First-principles data

compound  case  theory  remark  result
amorphous In-Ga-Zn oxide (In:Ga:Zn = 3:1:2)  O atom (bonded to 2 Ga and 1 Zn; 3.40 Å from the defect) at interstitial H (charge -1; as H on metal; nearest metals Zn at 1.8 Å, In at 1.9 Å, In at 2.8 Å, Zn at 3.1 Å and Ga at 3.3 Å)  r2SCAN meta-GGA  not checked against measurements; a learned potential made the glass; usually not the lowest form at this charge; without the cell's charged background, about 0.2 eV higher per unit of positive charge; with the core hole its sign may differ  initial-state oxygen 1s core-electron binding energy minus its mean value in the film without defects 0.14 eV; change in the atom's initial-state O 1s binding energy on introducing the defect 0.03 eV
Si₂N₂O (amorphous)  one N2 molecule, migration bottleneck of one amorphous cell, 5 Si, 4 N and 1 O in the ring, nearest atom of the unperturbed glass 1.87 Å from the centre, shortest contact N···O = 2.18 Å  r2SCAN+rVV10  not checked against measurements; a learned potential made the glass; for the intact gas, which may also react with the glass  permeation energy barrier ΔE_perm (top of the easiest pathway through the glass, with the free gas as zero) 4.79 eV; ETS − E_min for diffusion (TS: highest point of the easiest path through the glass, min: lowest-energy site) 4.61 eV; ΔZPE (permeation barrier) 0.08 eV
aqueous cleavage of the Si-O bond of Si(OSi(OH)3)2F-OSi(OH)3 (a cluster model of SiO2) by water  3 additional explicit water molecules, pure water, associative mechanism  ωB97M-V/SMD//B3LYP-D4  this method missed its lab check  relative electronic energy of intermediate 3 (adduct, separated reactants as zero) -13.2 kJ/mol; electronic energy of TS4 (Si–O bond cleavage) relative to the separated reactants -12.6 kJ/mol; electronic energy of the post-reaction complex with respect to the separated reactants -44.1 kJ/mol
aqueous half-reaction [Fe(NH3)2(H2O)4]³⁺ + e⁻ ⇌ [Fe(NH3)2(H2O)4]²⁺  -  ωB97M-V/C-PCM//B3LYP-D4 with no outer waters and a literature proton hydration energy  the same calculation in ωB97M-V/SMD missed its lab check  standard reduction potential E° versus the standard hydrogen electrode 2.12 V
the reaction SiH3OCH(CH2N(CH3)2)(CH3)* → dmap* + SiH3* on Si-terminated NiSi2(111)  dmap: 1-dimethylamino-2-propoxide  rev-vdW-DF2  this method missed its lab check; it probably has a faster way to split  intrinsic activation energy of the surface step, from the adsorbed reactant 0.48 eV; transition-state level on the energy profile, with the gas-phase reactant as zero -0.42 eV
Al adatom on a CsCl-type NiAl(100) surface whose outermost layer is aluminum  non-reconstructed surface, lowest-γ termination  DFT (PBEsol)  the same calculation in r2SCAN missed its lab check on pure metals' adatoms; this ideal face wouldn't be stable in equilibrium  Em 1.01 eV; E_f + Em, stoichiometric, 300 °C 1.53 eV
reaction Cu(cod)* + O* → Cu(cyclo[CH2CH2CHCHCH2CHCHCH])* + OH* on Cu(111)  cod: 1,5-cyclooctadiene  optB88-vdW//rev-vdW-DF2  the same calculation in rev-vdW-DF2 missed its lab check; a lower minimum lies just before the saddle  activation barrier from reactants adsorbed at infinite separation 0.69 eV
clean (110) surface of RuAl  C atom (bonded to 3 H and B) of intact adsorbed BMe3, coverage = 1.00/nm2  PBEsol ΔSCF on r2SCAN+rVV10 geometries  its lab check passed, but had no case like this  C 1s binding energy (referenced to the Fermi level, calibrated to one measured line) 283.39 eV
am-Al₂O₃ with a surface F concentration of 7.2 at./nm²  Al atom (bonded to 3 Cl, and to F of the surface) of intact adsorbed AlCl3, coverage = 0.90/nm2  r2SCAN on r2SCAN+rVV10 geometries  one small patch, and a learned potential made the glass; the surface is metastable, as it has a lower form; a bond of the surface opens  Bader effective charge of aluminum in the ground state 2.42 e; net Bader charge of the core-ionized aluminum atom, core-hole charge included 2.66 e; core-hole-induced increase in the adsorbate's Bader electron count (overestimates CT) 0.12
wurtzite ZnO with Mg on 16.7% of the cation sites  (0001) film at +3% biaxial strain, one quasi-random Zn40Mg8O48 cell, uniform polarization reversal through the layered hexagonal structure  DFT (PBEsol)  -  c-axis spontaneous polarization, half the polarization change on switching 71.1 μC/cm²
gas-phase conversion of MoF₆ to Mo(CH₃O)F₅ via protonolysis by CH₃OH with release of HF  -  transition-state theory with Eckart tunneling on ωB97M-V//ωB97X-D3(BJ)  this method missed its lab check on rates  log10 of the bimolecular rate constant in cm³/(molecule·s) at 100 °C (high-pressure limit) -20.5; log10 of the bimolecular rate constant in cm³/(molecule·s) at 200 °C (high-pressure limit) -19.1; log10 of the bimolecular rate constant in cm³/(molecule·s) at 300 °C (high-pressure limit) -18.2; log10 of the bimolecular rate constant in cm³/(molecule·s) at 400 °C (high-pressure limit) -17.6
gas-phase DEA reaction CHBrI + e⁻ → CHI + Br⁻  -  CCSD(T)//ωB97X-D3(BJ)  not checked against measurements; a ground state's spin is unsure; spin-contaminated  thermochemical threshold at 0 K -0.27 eV
the gas-phase dissociation HfF(OH)2 → HfF(OH) + OH  -  B2GP-PLYP-D3(BJ)//ωB97X-D3(BJ)  not checked against measurements  D_0 5.49 eV
polar orthorhombic (Pca21) ZrO₂ with Sr on 3.12% of the cation sites and compensating vacancies on 1.56% of the O sites  (111) film, -3% epitaxial strain, one Zr₃₁SrO₆₃ SQS supercell  r2SCAN meta-GGA  not checked against measurements  a-axis lattice parameter 5.229 angstrom; b 5.028 angstrom; c 5.074 angstrom
gas-phase reaction SiH3N(C(CH3)(NCH(CH3)2))(CH(CH3)2) → HiPr-amd + SiH2  HiPr-amd: N,N'-diisopropylacetamidine  r2SCAN+rVV10//PBE0-D3(BJ)  not checked against measurements  molar reaction enthalpy at 298 K 286.2 kJ/mol
nitrogen-on-oxygen substitutional defect in amorphous indium-gallium-zinc oxide (In:Ga:Zn molar ratio of 2:2:1)  at an O site with original bond lengths of 1.83 and 1.99 Å (Ga–O) and 2.14 Å (In–O)  r2SCAN meta-GGA  a learned potential made the glass; not checked against measurements, and a related check on crystals missed; one site in one model  (1+/1−) CTL above the VBM 0.56 eV
free-standing rutile (P42/mnm) TiO₂(101) slab with 6 cation layers  2 by 1 cell, each surface having taken up 7 H₂O for every 50 Å²  one-shot HSE06 on r2SCAN+rVV10 orbitals and geometries  this method missed its lab check; some molecules are loosely bound and turn easily; sensitive to the arrangement of H; the k-mesh can miss a band edge  ionisation potential from the bulk valence band maximum at the higher-vacuum-level face 7.55 eV; ionization energy (IE) from the bulk VBM to the lower of the two faces' vacuum levels 7.43 eV
amorphous SiO2 with 4.1 OH per nm², carrying the product of O-H* + Ru(EtCp)(dmpd) → O-Ru(EtCp)* + Hdmpd  reaction Ru(EtCp)* + H2 → RuH* + EtCpH, 1.45 nm² of surface per supercell  HSE06-D3(BJ)//r2SCAN+rVV10  not checked against measurements; one patch of a glass that a learned potential made; the precursor's own reaction is doubtful; the reference surface isn't in its lowest form; the reference surface relaxed to a lower form; the saddle may be that of another motion; the slab has a lower form  ETS − EIS, with the adsorbed state as initial state (IS) 1.62 eV; ETS − E(separated reactants) 1.22 eV
otherwise H-covered Si(001)-2×1  band of the antisymmetric deformation of GeH3 bonded to Si (one mode per cell) at the reacting site after the step Ge2H6(g) → GeH3* + GeH3* (at neighbouring atoms of two dimers in one row (bare Si and bare Ge)), 2.4 nm² cell  r2SCAN+rVV10  not checked against measurements; this method's intensities are noisy on Si and Ge, and weak ones by twofold or more; the product may have lower forms  out-of-plane IR intensity per cell 0.7 km/mol
tetragonal (P42/nmc) ZrO₂:Mg with Mg at a cation-site fraction of 3.12% and compensating V_O at an O-site fraction of 1.56%  +3% biaxial strain relative to the polar phase's (111) plane, lowest-energy orientation for this phase, one Zr₃₁MgO₆₃ SQS cell  r2SCAN+rVV10  the tetragonal cell is distorted, and is tetragonal only on average  cell volume per cation 34.48 Å3; mean biaxial stress (tension positive) 4.1 GPa
clean W(110)  N atom (in C2H6N; bonded to 2 C, and to 2 W of the surface) of the adsorbed product of the step Ti(NMe2)4 → Ti(NMe2)3* + NMe2*, coverage = 0.88/nm2  RPBE ΔSCF on r2SCAN+rVV10 geometries  not checked against measurements; the product may have lower forms  Fermi-referenced N 1s BE plus the adsorbate-free surface's work function, minus the 1s BE of nitrogen bonded to 2 C and Ti in gas-phase TDMAT 0.60 eV
the gas-phase ion-pair formation e⁻ + Hf(NH2)(NMe2)3 → Hf(NMe2)3⁺ + NH2⁻ + e⁻  -  r2SCAN-D4//ωB97X-D3(BJ)  not checked against measurements  thermochemical threshold at 0 K 9.12 eV
SiF₄* → SiF₃* + F* on Mo(321) precovered with 16.2 Si/nm²  slab area 1.11 × 10⁻¹⁴ cm² per cell  harmonic transition-state theory on r2SCAN+rVV10//rev-vdW-DF2  the same calculation in rev-vdW-DF2 missed its lab check on clean surfaces' barriers; the surface itself rearranges  lg(k_rev/s⁻¹) at 300 °C, site-normalised, unit coverages 0.8
the reaction HCO* → CO* + H* on Rh(111) precovered with 6.0 CO per nm²  1.01 nm² cell  optB88-vdW//rev-vdW-DF2  the same calculation in rev-vdW-DF2 missed its lab check on clean surfaces' barriers  intrinsic activation energy of the surface step, from the adsorbed reactant 0.52 eV; reverse barrier referenced to the products adsorbed separately 1.35 eV; coverage-induced shift of the transition-state energy from its clean-surface value, both relative to the gas phase 0.10 eV